Calculations on In$_3$Ga$_5$P$_2$As$_6$ (R3m, rhombohedral) (external pressure of 3 GPa) with HSE yield a computed bandgap energy of 0.87 eV.
Calculations on CaZn$_2$GaAl (Imm2, orthorhombic) with DFT-LDA yield a ΔH$_f$ of -0.38 eV/atom.
With HSE, we obtain for Sr2MnSeO6 (I4/m) (remark: not the ground state) a ΔH$_f$ of -1.84 eV/atom.
Calculations on Ta$_3$Nb$_2$W (Cmmm, orthorhombic) with PET-OMAD-S (machine-learned potential) yield a shear sound speed (polycrystalline) of 1.501 km s⁻¹ and a Debye temperature derived from elastic moduli of 196.2 K.